First-principles data

Task: estimate the optB86b-vdW on r²SCAN geometries result for vacancy-assisted titanium migration in hafnium nitride (space group No. 225) (on the Hf sublattice, in a pair with one Hf vacancy) (remark: not checked against measurements; activation energies built on it missed their lab check).
Answer: activation energy for migration in three dimensions 4.22 eV and highest saddle-point energy for solute jumps, relative to the most stable solute–vacancy pair 3.73 eV

Task: estimate the rev-vdW-DF2//r²SCAN+rVV10 result for the ligand transfer O* + Hhfac → O-H* + hfac*, which hands hfac to a top Al atom (originally bonded to 3 O) on unmodified α-Al₂O₃(0001) surface (1.37 nm^2 surface supercell) (remark: not checked against measurements; a barrierless path may exist; a higher saddle may lie on the way; a lower path may exist; the saddle covers only a later part of the step; the saddle covers only part of the step; the saddle may be that of another motion).
Answer: E_b,rev 0.04 eV

Task: estimate the scalar-relativistic r²SCAN result for an isolated pair of neutral Mg and Ir atoms (lowest electronic state found, spin-unrestricted).
Answer: N_α − N_β at R = 0.25 Å 1, N_α − N_β at R = 0.3 Å 1, N_α − N_β at R = 0.35 Å 1, N_α − N_β at R = 0.4 Å 1, N_α − N_β at R = 0.45 Å 1 and N_α − N_β at R = 0.5 Å 1

Task: estimate the r2SCAN result for an N dangling bond (backed by two Si) with added H near the interface of nitrided SiO2 on Si(110) (0.2 Å from interface 2 on the Si side) (remark: one site in one model; the defect moves or rebonds away from this site; a lower structure may be missing; the same calculation in HSE06 missed its lab check).
Answer: energy required to remove the H atom to a free neutral atom at fixed defect charge 0 3.35 eV, E_bind (isolated H atom reference, E_F = E_VBM(Si), > 0 if bound) 3.01 eV, E_bind (isolated H atom reference, E_F = E_V + E_g/2 of Si, > 0 if bound) 3.35 eV and binding energy E_b with respect to a free H atom (E_F at the Si CBM, E_b > 0 if bound) 3.35 eV

Q: What does r²SCAN+rVV10 give for perovskite SrTiO3 with 1 Ba for Sr in 4 formula units ((111) film clamped to the lattice of SrRuO3, space group Pm) (remark: not checked against measurements; for one orientation of the dopants)?
A: The Sr effective coordination number is 11.9, the largest deviation of Sr from its ideal lattice site is 0.08 Å, the ⟨Ti–X⟩ bond length is 1.951 Å, the shortest bond distance involving titanium is 1.895 Å, the Ti effective coordination number is 5.8 and the largest deviation of Ti from its ideal lattice site is 0.10 Å.

Task: estimate the r²SCAN+rVV10 + transition-state theory with a kT/h prefactor result for an N dangling bond (backed by two Si and one Ga) near the interface of Si3N4 on the polar faces of GaN (1.1 Å into the amorphous Si3N4 from interface 1, the Ga face, (0001), of GaN against Si3N4, total charge 0, reaction: N-H + H′2 → N-H′ + HH′) (remark: one path at one site in one model; not checked against measurements).
Answer: common logarithm of the forward rate coefficient in s⁻¹, with zero-point correction, at 125 °C -24.0, common logarithm of the forward rate coefficient in s⁻¹, with zero-point correction, at 400 °C -8.7, log10 of the ZPE-corrected reverse rate constant in s⁻¹ at 125 °C -24.0 and log10 of the ZPE-corrected reverse rate constant in s⁻¹ at 400 °C -8.7

Q: What does RPBE + dilute-defect thermodynamics give for an aluminum vacancy (V(Al)) in Al3 Cu2 (space group No. 164) (Wyckoff site with 1 equivalent positions per conventional cell, oriented site-symmetry symbol -3m.) (remark: the same calculation in r2SCAN missed its lab check on diffusion in compounds)?
A: The effective defect formation energy E_f,eff from the local Arrhenius slope of concentration at 300 °C, stoichiometric compound is 0.31 eV, the Arrhenius formation energy at 300 °C in Al-rich material (0.2 at.% excess Al) is 0.32 eV and the Arrhenius formation energy at 300 °C in Cu-rich material (0.2 at.% excess Cu) is 0.31 eV.

Task: estimate the HSE06 ΔSCF on r²SCAN geometries result for a Ga atom (neighbours O at 1.82, 1.83, 1.86 and 1.91 Å; nearest metal Zn at 3.00 Å) in amorphous InGaZnO_x (In/Ga/Zn molar ratio 2/2/1) (pristine, quenched model 8) (remark: not checked against measurements; a learned potential made the glass).
Answer: Ga 2p core-level shift (CLS) from the mean Ga binding energy in the pristine film 0.06 eV

Q: What does r²SCAN+rVV10 give for octafluorocyclobutane adsorbed on Mo(110), with half a layer of O in threefold hollows (2×1) (non-dissociative adsorption, θ = 0.89 nm⁻²) (remark: not checked against measurements)?
A: The E_slab+ads − E_slab − E_ads,free is -0.49 eV.

Q: What does PBEsol ΔSCF on r²SCAN+rVV10 geometries give for a surface O atom (bonded to Hf, and to Hf of the adsorbate; 0.3 Å above the adsorbate-free surface's top heavy atom; one of 2 alike) beside the adsorbed product of the step O-H* + (O)2Hf(NMe2)2* → (O)3Hf(NMe2)* + HNMe2 (earlier: Hf(NMe2)4 binds at O-H and loses NMe2 as HNMe2, then the grafted group loses NMe2 as HNMe2 to another O-H) on hydroxylated monoclinic HfO2(-111), with 2.3 terminal OH and 2.3 bridging OH per nm² (coverage 0.76 per nm²) (remark: its lab check passed, but had no case like this; the product may have lower forms)?
A: The O 1s XPS binding energy referred to the vacuum level of the surface before adsorption and calibrated to a single measured peak is 534.50 eV and the O 1s relative binding energy (substrate line set to zero) is -0.85 eV.

Q: What does PBEsol give for a single Rh adatom on a pseudomorphic Ru bilayer on Rh(111) (remark: the added element's arrangement is assumed)?
A: The d_min(adatom–Ru) at the lowest-energy adsorption site is 2.43 Å, the adatom height at the lowest-energy site, relative to the outermost atom of the clean surface is 1.81 Å, the Bader charge at the most stable site is -0.17 e, the magnitude of the Hirshfeld atomic spin population N↑ − N↓ of the adatom at the minimum-energy site is 0.00 Bohr magnetons and the energy cost of moving from the fcc to the hcp hollow is -0.418 eV.

Q: What does r2SCAN give for a Ga atom (with a share of the trapped electrons; neighbours O at 1.90, 1.92 and 1.94 Å; nearest metal Ga at 2.55 Å; 2.93 Å from the defect) at interstitial H (charge -1; as a hydroxyl; nearest metals Zn at 2.5 Å, Zn at 2.7 Å, Zn at 2.8 Å, Ga at 2.9 Å and Ga at 3.0 Å) in amorphous Ga-Zn oxide (Ga:Zn = 1:2) (remark: not checked against measurements; a learned potential made the glass; it may ionize in a larger cell; metals trap two of the electrons, and in HSE06 such forms are almost never as stable as charge +1; without the cell's charged background, about 0.2 eV higher per unit of positive charge; with the core hole its sign may differ)?
A: The Ga 1s binding energy shift in the initial-state approximation, relative to the Ga mean in the pristine film is -0.46 eV and the initial-state Ga 1s core-level shift (CLS) from the same atom's binding energy in the pristine structure is -0.11 eV.

Task: estimate the RPBE//r²SCAN+rVV10 result for the reaction O(surface) + Cl2(g) → 2 Cl(surface) + 1/2 O2(g) on reconstruction of the clean β-phase Ga₂O₃ (010) face, with 2.9 O removed per nm² and 2 Cl put in place of each (1.37 nm^2 surface supercell) (remark: not checked against measurements; a rebuilt layer, which a real surface needn't reach).
Answer: integral reaction energy at this coverage, averaged from zero coverage -0.96 eV

Q: What does optB88-vdW//rev-vdW-DF2 give for the reaction Mo(NH2)F6* + H* → Mo(NH2)F5* + HF* on Mo/N-terminated β-Mo2N(001) (remark: the same calculation in rev-vdW-DF2 missed its lab check; only an estimate, as no saddle converged)?
A: The activation energy E_a (reference: reactants adsorbed separately) is 1.74 eV.

Task: estimate the RPBE + defect scattering theory result for Lu on Si's site in LuSi (space group Cmcm) (remark: not checked against measurements).
Answer: orientationally averaged specific residual resistivity (dilute limit) 86.3 μΩ cm per at.%

Q: What does PBEsol give for the perovskite phase of SrHfO₃ (biaxially strained (001) film, ε = -1%, space group P21/m) (remark: not checked against measurements)?
A: The lowest Γ-point optical phonon frequency (20-atom cell, no LO-TO splitting) is 84 1/cm and the highest zone-centre optical phonon frequency in the 20-atom cell without LO-TO splitting is 822 1/cm.

Task: estimate the optB88-vdW//r²SCAN+rVV10 result for the reaction HfCp2Cl2 → C10H9Cl2Hf* + H* (by C-H scission; HfCp2Cl2 = dichlorobis(cyclopentadienyl)hafnium) at a full inhibitor layer of bis(dimethylamino)dimethylsilane (bound by SiMe2(NMe2)2 → SiC4H12N* + C2H6N*; 1.3 per nm²) on clean W(110) (simulation cell cross-section 1.48 nm²) (remark: not checked against measurements; the inhibitors move aside, over an unknown barrier).
Answer: transition-state energy relative to the separated reactants 1.01 eV, ΔE‡ (from the adsorbed state) 1.54 eV, ΔE_TS = E_TS(with inhibitor) − E_TS(without inhibitor), best site on each surface 2.55 eV and reaction energy from the separated reactants to the adsorbed products 0.10 eV

Q: What does HSE06+rVV10 on r²SCAN+rVV10 geometries give for individual Sn atom on a free-standing 1H-WS₂ membrane with a single-atom W vacancy (remark: not checked against measurements; leaving the opening costs more)?
A: The energy barrier for passing through the monolayer from its lowest-energy site is 2.39 eV.

Task: estimate the r2SCAN result for a complex of substitutional aluminum and substitutional antimony (Al(Si)–Sb(Si)) in silicon (q = 0) (remark: such values missed their lab check; one k-point can split like atoms by about 0.3 eV; the frozen core may make Si's shifts 10 to 20% too large).
Answer: initial-state Si 2p core-level shift (CLS) in binding energy vs. pristine bulk, mean over 3 atoms 3.0 Å from the defect centre -0.54 eV, initial-state Si 2p core-level shift (CLS) in binding energy vs. pristine bulk, mean over 3 atoms 3.2 Å from the defect centre 0.30 eV, initial-state Si 2p core-level shift (CLS) in binding energy vs. pristine bulk, mean over 5 atoms 4.0 Å from the defect centre -0.04 eV and initial-state Si 2p core-level shift (CLS) in binding energy vs. pristine bulk, mean over 3 atoms 4.8 Å from the defect centre -0.10 eV

Task: estimate the r2SCAN result for a complex of silicon on the hafnium site and a hydrogen interstitial defect (Si(Hf)–Hᵢ) in hafnium silicate (space group No. 141) (charge state +1, C1 symmetry).
Answer: length of the defect's H-O bond 0.996 Å, H···O distance from the defect H atom to the nearest acceptor it points toward 1.747 Å and net μ_spin 0 Bohr magnetons

Q: What does r²SCAN+rVV10 give for the reaction Mo(cht)(CO)3 → C10H7MoO3* + H* (by C-H scission; Mo(cht)(CO)3 = tricarbonyl(cycloheptatriene)molybdenum) on Cu2O(100) with 5.6 bridging OH per nm² (a model of copper's native oxide) (1.43 nm² cell) (remark: not checked against measurements)?
A: The reaction energy from the separated reactants to the adsorbed products is 0.27 eV.

Q: What does r²SCAN+rVV10 give for GaN(0001), with OH on three in four of the top Ga atoms and H2O on the rest, after adsorbing 1.9 HCl per nm² (1.05 nm² cell) (remark: a rebuilt layer, which a real surface needn't reach; the polar slab has an unscreened field; the starting surface has a lower form)?
A: The mean QTAIM (Bader) atomic charge in the starting surface, surface N subsequently bonded to 1 added H is -1.66 e, the ⟨q_Bader⟩ after modification, surface N coordinated by 1 added H is -1.49 e, the average backbond length to Ga before the modification for surface N bound to 1 of the added H (intact backbonds only) is 1.939 Å and the mean interatomic distance along intact N–Ga back bonds in the modified surface, for surface N binding 1 added H is 1.946 Å.

Task: estimate the scalar-relativistic PBE0 result for an isolated system of two neutral indium atoms (lowest state found, classical two-body scattering using the repulsive portion of V(R), COM collision energy) (remark: not checked against measurements).
Answer: σ_MT(E = 100 eV) 5.45 Å², σ_MT(E = 300 eV) 3.57 Å², σ_MT(E = 1000 eV) 1.99 Å² and σ_MT(E = 3000 eV) 1.09 Å²

Q: What does HSE06 give for a complex of boron replacing carbon and an oxygen interstitial defect (B(C)–Oᵢ) in 4H-silicon carbide (ground-state configuration in each charge state) (remark: a charge isn't stable at this strain; not checked against measurements)?
A: The change in defect formation energy at +2% biaxial strain in the (001) plane for charge state +2, with the Fermi level at the VBM is -518 meV, the formation energy at -1% strain under [100] uniaxial stress relative to the unstrained crystal, charge state +2, energetically most favourable orientation, Fermi level at the valence band maximum is 213 meV and the formation energy at +1% strain under [100] uniaxial stress relative to the unstrained crystal, charge state +2, energetically most favourable orientation, Fermi level at the valence band maximum is -98 meV.

Q: What does harmonic transition-state theory on optB88-vdW//rev-vdW-DF2 give for the reaction HF* → F* + H* on Si-terminated C54-TiSi2(111) (remark: the same calculation in rev-vdW-DF2 missed its lab check on barriers)?
A: The log10 k_fwd (s⁻¹) at 200 °C is 9.6, the log10 k_fwd (s⁻¹) at 300 °C is 9.9, the log10 k_fwd (s⁻¹) at 400 °C is 10.0, the log10 of the reverse rate constant in s⁻¹ at 300 °C, per site at unit coverages is 0.1 and the log10 of the reactive sticking coefficient at 300 °C is -2.1.

Task: estimate the HSE06 result for calcium replacing zirconium (Ca(Zr)) in monoclinic zirconia (remark: the host's gap may be too narrow).
Answer: (0/-2) thermodynamic transition level above the valence band edge 1.28 eV and (0/-2) thermodynamic transition level below the conduction band edge 3.98 eV

Task: estimate the r²SCAN-D4//ωB97X-D3(BJ) result for the gas-phase reaction WCl5 + Si(O)(OSiH3)2 → W(OSiCl(OSiH3)2)Cl4 (second reactant: a molecular model of a silanone, which is an Si=O; surface modeled: silica) (remark: not checked against measurements; strong spin-orbit coupling is left out).
Answer: ΔH of reaction at 298 K -316.9 kJ mol⁻¹

Task: estimate the PBEsol result for rutile TiO2 with 2 Ga for Ti and 1 O vacancy in 8 formula units (lowest arrangement found, (001) film at -2% biaxial strain, space group P1, the ideal rutile cell's axes a ≤ b) (remark: not checked against measurements; functionals disagree on whether it's polar; the cell is polar, so this may be a frozen ferroelectric's response; undoped rutile TiO2 comes out much too soft; includes local shifts around the defects).
Answer: point-charge polarization with formal ionic charges 13.6 μC cm⁻²

Task: estimate the HSE06 result for tantalum replacing molybdenum (Ta(Mo)) in alpha-molybdenum ditelluride (atoms exchanged with reservoirs of the pure elements) (remark: a hybrid suits this metal reservoir poorly; not checked against measurements).
Answer: midgap formation energy -0.70 eV, stable charge state q at midgap E_F -1 e, E_form at the VBM (q = 0) -0.29 eV and E_form at the VBM (q = -1) -0.10 eV

Q: What does scalar-relativistic r²SCAN give for a pair of neutral Zn and As atoms in vacuum (lowest state found, classical two-body scattering using the repulsive portion of V(R), COM collision energy) (remark: not checked against measurements)?
A: The σ_MT(E = 100 eV) is 3.66 Å², the σ_MT(E = 300 eV) is 2.33 Å², the σ_MT(E = 1000 eV) is 1.30 Å² and the σ_MT(E = 3000 eV) is 0.662 Å².

Task: estimate the HSE06 on r²SCAN geometries result for an In atom (bonded to 6 O; 2.69 Å from the defect) at interstitial H (charge +1; as a hydroxyl; nearest metals In at 2.5 Å, In at 2.7 Å, In at 2.7 Å, In at 2.9 Å and Ga at 2.9 Å) in amorphous In-Ga-Zn oxide (In:Ga:Zn = 3:2:1) (remark: such values missed their lab check, which had only other elements; a learned potential made the glass).
Answer: ¹¹⁵In NQCC (C_Q) -141 MHz

Q: What does rev-vdW-DF2 on r²SCAN+rVV10 geometries give for the reaction As-As + H2O → As-OH + H-As of one molecule with one As-As bond in amorphous As2Se3 (mean over 3 typical bonds) (remark: the same calculation in r2SCAN+rVV10 missed its lab check on reaction energies; a learned potential made the glass; many such bonds gave no path; at some sites the attacked bond doesn't fully break)?
A: The product-state energy with the free molecule plus empty glass as the zero of energy (negative = more stable) is 0.86 eV.